Simulation summary

Calculations on a double perovskite La2MgGeO6(11-20) slab with r²SCAN+rVV10 yield a semilocal EA of 1.89 eV and an ionization potential (semilocal DFT) of 6.74 eV.
Calculations on Sn15MoTe16 [Im-3m] with r²SCAN+rVV10 yield a rigidity modulus of 29 GPa and a Young's modulus of elasticity of 72 GPa.
Calculations on GdNiGa2 [Cmcm] with DFT-r2SCAN yield a largest atomic magnetic moment of 7.10 Bohr magnetons, a Js of 1.21 T, an absolute spin polarisation at the Fermi level of 25 % and an energy change from FM to the most stable non-FM ordering of 9 meV per magnetic atom.
With DFT-r2SCAN, we obtain for a neutral Y vacancy in CsY2CuS4 [Cmcm] (Y-rich) an E_f of 7.32 eV.
Calculations on Ca3Ga2O6 [I4/mmm] with G0W0 with spin-orbit coupling yield a calculated energy gap of 3.95 eV.
With the study of doping limits (r²SCAN, against HSE06's band edges), we obtain for NaSmTiO4 [P4/nmm] a p-type doping limit above the VBM of 1.52 eV.
Calculations on K2PbO2 (potassium plumbite) [P-1] with the study of doping limits (r²SCAN, against HSE06's band edges) yield a p-type doping limit above the VBM of 0.17 eV.
With DFT-r2SCAN, we obtain for RhPSe [P213] a heat of formation of -0.74 eV per atom.
With the study of adsorption in HSE06+D4 (starting from r²SCAN's structures), we obtain for a Ti12Ga3Ge(0001) slab [P-6m2] (remark: on one of two sides that nearly tie) an energy change on hydrogen adsorption using the HSE06 hybrid functional with Grimme's D4 dispersion of -1.63 eV.
With DFT-HSE06, we obtain for Bi15AlZr16O56 [R-3m] a calculated energy gap of 3.95 eV.
Calculations on zincblende GeSi [F-43m] with DFT-r2SCAN yield a calculated Eg^dir of 2.16 eV.
Calculations on RhIr4 [I4/m] with DFT-r2SCAN yield a bulk modulus B of 361 GPa.
With RPBE, we obtain for the (100) surface of HfSe2 [Fd-3m] a DFT-RPBE adsorption energy E_ads of H of 0.42 eV.
With r²SCAN+U+rVV10, we obtain for PbNi(BO3)2 [R-3] a largest atomic magnetic moment of 1.73 Bohr magnetons, a Js of 0.00 T and an energy change from FM to the most stable non-FM ordering of -1 meV per magnetic atom.
Calculations on Zr2TiN [R-3m] with DFT-r2SCAN yield a largest atomic magnetic moment of 1.11 Bohr magnetons, a Js of 0.00 T, an absolute spin polarisation at the Fermi level of 0.00 % and an energy change from FM to the most stable non-FM ordering of -81 meV per magnetic atom.
With DFT-r2SCAN, we obtain for a Mg2Ta2O7(10-1) slab [P21/c] (remark: with the H2O split) a H2O adsorption energy at a metal or metalloid cation site of -1.29 eV and a relative energy of adsorption ΔEad(H2O) − ΔEad(NH3) at a surface metal or metalloid ion of 0.09 eV.